nickel disilicide (Fm-3m), uniaxial strain ε = -3% along [110]
functional: PBEsol
remark: without LO-TO splitting
highest phonon wavenumber at q = 0 (without LO–TO splitting): 357 1/cm

CdGeAs4N2 (P-6m2)
functional: MACE-MPA-0 (machine-learned potential)
remark: doubtful: it relaxed to a cell whose proportions differ from the given one's by over 8%; without LO-TO splitting
highest phonon wavenumber at q = 0 (without LO–TO splitting): 529 1/cm

AgO (P42/mmc), +0.8% biaxial strain in the (001) plane
functional: r2SCAN
remark: without LO-TO splitting
highest phonon wavenumber at q = 0 (without LO–TO splitting): 465 1/cm

Ru-Cu-Al compound Ru2Cu3Al5 (P4/mmm)
functional: SevenNet-l3i5 (machine-learned potential)
remark: without LO-TO splitting
highest phonon wavenumber at q = 0 (without LO–TO splitting): 410 1/cm